Calculated properties

- hexagonal Si (elemental silicon) (space group P6_3/mmc, No. 194), hexagonal-diamond structure, in shear on (0001) along [1-100], other stresses relaxed: DFT (r2SCAN) (remark: not checked against measurements) engineering shear strain at the peak stress 28 %
- cubic ZrC (zirconium(IV) carbide) (space group Fm-3m, No. 225), sheared along [1-10] on (110), cell otherwise free to relax: DFT (r2SCAN) (remark: not checked against measurements; in r2SCAN an instability sets in before the peak) engineering shear strain at the peak stress 28 %